TiO2 (rutile), film orientation: (111), imposed fraction of misfit to IrO2: 25%, space group: C2/m, axes: ideal rutile with a ≤ b / PBEsol (remark: the same calculation in PBEsol on the r2SCAN+rVV10 structure missed its lab check; its symmetry isn't settled) / optical dielectric constant ε_opt (E ∥ a): 7.27 / optical dielectric constant along the b axis: 7.27 / clamped-ion dielectric constant in the c direction: 8.74